DFT results

Q: What does r²SCAN give for t-Hf$_{0.25}$Zr$_{0.75}$O$_2$:Ca (P42/nmc) with 3.12% Ca on the cation sublattice and 1.56% charge-compensating V_O on the O sublattice (stress-free, one quasi-random Zr24Hf7CaO63 cell) (remark: not checked against measurements)?
A: The mean electronic dielectric constant is 4.94.

Q: What does r²SCAN+rVV10 give for Lu-doped m-ZrO$_2$ (P21/c), 18.8 cat% Lu, with 4.69% compensating O vacancies (stress-free, one quasi-random Zr26Lu6O61 cell) (remark: not checked against measurements; the monoclinic phase is strongly distorted)?
A: The mean electronic dielectric constant is 4.65.